BiInS3 in Ama2
functional: r2SCAN and r2SCAN+rVV10
remark: signs depend on the cell's orientation
electronic contribution to the Pockels coefficient r33: 0.88 pm/V
electronic contribution to the Pockels coefficient r51: 0.06 pm/V
electronic contribution to the Pockels coefficient r13: 0.06 pm/V
electronic contribution to the Pockels coefficient r23: 0.46 pm/V
electronic contribution to the Pockels coefficient r42: 0.35 pm/V

Ba₃Ta₆Si₄O₂₆ in P6̄2m, #189
functional: r2SCAN
remark: signs depend on the cell's orientation
electronic contribution to the Pockels coefficient r11: -0.24 pm/V

In₂SnTe₄ in I4̄, #82
functional: r2SCAN and r2SCAN+rVV10
remark: signs depend on the cell's orientation
electronic contribution to the Pockels coefficient r41: -7.29 pm/V
electronic contribution to the Pockels coefficient r63: -5.02 pm/V
electronic contribution to the Pockels coefficient r51: -0.58 pm/V
electronic contribution to the Pockels coefficient r13: -0.40 pm/V

SrAg₂SnSe₂S₂ in C2, #5
functional: r2SCAN and r2SCAN+rVV10
remark: signs depend on the cell's orientation
electronic contribution to the Pockels coefficient r43: 0.91 pm/V
electronic contribution to the Pockels coefficient r32: 1.04 pm/V
electronic contribution to the Pockels coefficient r12: -0.83 pm/V
electronic contribution to the Pockels coefficient r61: -0.68 pm/V
electronic contribution to the Pockels coefficient r22: 0.63 pm/V
electronic contribution to the Pockels coefficient r41: -0.12 pm/V

Ba2OS in Pmn21
functional: r2SCAN and r2SCAN+rVV10
remark: signs depend on the cell's orientation
electronic contribution to the Pockels coefficient r33: 2.80 pm/V
electronic contribution to the Pockels coefficient r51: -0.90 pm/V
electronic contribution to the Pockels coefficient r42: -0.68 pm/V
electronic contribution to the Pockels coefficient r13: -0.90 pm/V
electronic contribution to the Pockels coefficient r23: -0.68 pm/V

CsIO₃ in R3m, #160
functional: r2SCAN
remark: signs depend on the cell's orientation
electronic contribution to the Pockels coefficient r33: -2.07 pm/V
electronic contribution to the Pockels coefficient r51: -1.88 pm/V
electronic contribution to the Pockels coefficient r13: -1.65 pm/V
electronic contribution to the Pockels coefficient r22: 1.08 pm/V

ZnZrNb₂O₈ in P2, #3
functional: r2SCAN
remark: signs depend on the cell's orientation
electronic contribution to the Pockels coefficient r43: -0.04 pm/V
electronic contribution to the Pockels coefficient r63: 0.03 pm/V
electronic contribution to the Pockels coefficient r22: 0.35 pm/V
electronic contribution to the Pockels coefficient r61: -0.25 pm/V
electronic contribution to the Pockels coefficient r41: 0.03 pm/V
electronic contribution to the Pockels coefficient r12: -0.22 pm/V

TmNiSb in F-43m
functional: r2SCAN
remark: signs depend on the cell's orientation
electronic contribution to the Pockels coefficient r41: 2.96 pm/V

Bi12TiO20 in I23
functional: r2SCAN
remark: signs depend on the cell's orientation
electronic contribution to the Pockels coefficient r41: 0.65 pm/V

half-Heusler ScPtSb
functional: r2SCAN
remark: signs depend on the cell's orientation
electronic contribution to the Pockels coefficient r41: 6.86 pm/V

Cu3TaTe2Se2 in Cmm2
functional: r2SCAN and r2SCAN+rVV10
remark: signs depend on the cell's orientation
electronic contribution to the Pockels coefficient r51: -1.73 pm/V
electronic contribution to the Pockels coefficient r13: -1.61 pm/V
electronic contribution to the Pockels coefficient r33: 1.21 pm/V
electronic contribution to the Pockels coefficient r23: 0.68 pm/V
electronic contribution to the Pockels coefficient r42: 0.67 pm/V

Li₂SiO₃ in Cmc2₁, #36
functional: r2SCAN
remark: signs depend on the cell's orientation
electronic contribution to the Pockels coefficient r33: 0.39 pm/V
electronic contribution to the Pockels coefficient r42: -0.08 pm/V
electronic contribution to the Pockels coefficient r23: -0.08 pm/V
electronic contribution to the Pockels coefficient r51: 0.05 pm/V
electronic contribution to the Pockels coefficient r13: 0.05 pm/V